Computed values

At the r²SCAN level, a Sc₅Co₂(100) slab (C2/c) (NSP calculation) shows a surface energy σ of 1.40 J/m^2.

According to r²SCAN, a Mg₂Ni₃P(202̄5) slab (R3̄m) (NSP calculation) has a surface energy σ of 1.59 J/m^2.

At the r²SCAN level, a Mg₆GaGe₂(112̄2) slab (P6̄2m) shows a surface energy σ of 0.79 J/m^2.

At the r²SCAN level, the (11-3) surface of Sr2LuNbO6 (P21/c) shows a surface energy σ of 1.27 J/m^2.

At the r2SCAN+rVV10 level, a Rb₂Pt(CN)₄(001) slab (P2₁/c) shows a surface energy σ of 0.23 J/m^2.

At the r²SCAN level, the (21-30) surface of Ho5Tl4 (P63/mcm) shows a surface energy σ of 1.12 J/m^2.

According to r²SCAN, a Ga₄SiC₄(101̄1) slab (P6₃mc) (remark: may be polar) has a surface energy σ of 1.71 J/m^2.

At the r²SCAN level, the (51-1) surface of η2-CuAl (C2/m) shows a surface energy σ of 1.44 J/m^2.

At the r²SCAN level, a TiFe₇(310) slab (Im3̄m) shows a surface energy σ of 2.44 J/m^2.

At the r²SCAN level, a Sc₁₇AlMo₃O₃₆(100) slab (P1) shows a surface energy σ of 0.85 J/m^2.

According to r²SCAN, a KBeAsO₄(100) slab (I4̄) has a surface energy σ of 0.63 J/m^2.

According to r²SCAN, the (102) surface of Fe11Co5 (P4/mmm) has a surface energy σ of 2.82 J/m^2.